DFT results

formula; system; functional; remark; migration barrier of the pair of substitutional Mg and a vacancy on Cu sites (along [-101]) [eV]; migration barrier of the pair of substitutional Mg and a vacancy on Cu sites (along [1-21]) [eV]; migration barrier of the Mg interstitial or interstitialcy (along [-101]) [eV]
magnesium diffusion along the CSL heterointerface of Cu(111) and O-terminated low-quartz SiO₂(0001); matched at 4:1 surface cells, rotated by 0°, SiO2 strained by 2.8% and 2.8%; r2SCAN; "this method missed its lab check; an idealized interface"; 2.61; 2.61; 1.25